Formula	System	Functional	Remark	Shortest Si-Ru distance (adsorbate Si, surface Ru) [Å]	Nearest-neighbour distance from adsorbate Si to surface Si [Å]	Longest Si-H bond length in the adsorbate [Å]
SiH2 adsorbed on Ru/Si-terminated CsCl-type RuSi(110) precovered with 14.4 F per nm²	supercell area of 0.97 nm²	rev-vdW-DF2	the surface itself rearranges; the layer rearranges into a lower form than its reference; an adsorbed state may be short-lived; the layer has a lower arrangement that the search missed; the search may have missed a lower arrangement of the layer; may include a further rebuilding of the surface; the layer is metastable	2.38	2.83	1.49